- ditantalum nitride [P-31m], Os in solid solution, rich limits set by the pure elements or spontaneous vacancies, ignoring other compounds: optB86b-vdW on r²SCAN geometries (remark: the same calculation in r2SCAN missed its lab check) Ta-rich equilibrium activation enthalpy of diffusion via V_Ta, with its most stable site as the zero of energy 5.41 eV, activation energy for Ta-vacancy-mediated diffusion at equilibrium under N-rich conditions, referenced to the most stable site 3.86 eV
- tantalum nitride [P-62m], Ca in solid solution, rich limits set by the pure elements or spontaneous vacancies, ignoring other compounds: optB86b-vdW on r²SCAN geometries (remark: the same calculation in r2SCAN missed its lab check; may not be converged with the cell's size; this route is in doubt) Ta-rich equilibrium activation enthalpy of diffusion via V_Ta, with its most stable site as the zero of energy 7.00 eV, activation energy for Ta-vacancy-mediated diffusion at equilibrium under N-rich conditions, referenced to the most stable site 4.32 eV